C6H16Ag2Cl4N2 in P21/c; r2SCAN+rVV10 shifted to the HSE06 gap; RI at 589 nm (vibration direction 10° from a) 1.73; refractive index nb at 589 nm 1.76; principal index of refraction at λ = 589 nm with vibration direction 19° from c 1.76
Rb4MnF6 in R-3c; r2SCAN+U shifted to the HSE06 gap; RI at 589 nm (polarization ⊥ c) 1.46; refractive index nc at 589 nm 1.47
LaNpO4(OH)2 in P-1; r2SCAN shifted to the HSE06 gap + spin-orbit coupling; principal index of refraction at λ = 589 nm with vibration direction 60° from c 1.83; RI at 589 nm (vibration direction 26° from a) 2.09; principal index of refraction at λ = 589 nm with vibration direction 53° from c 2.12
MgCdP2O7 in C2; r2SCAN shifted to the HSE06 gap; principal index of refraction at λ = 589 nm with vibration direction 20° from c 1.66; refractive index nb at 589 nm 1.69; RI at 589 nm (vibration direction 32° from a) 1.69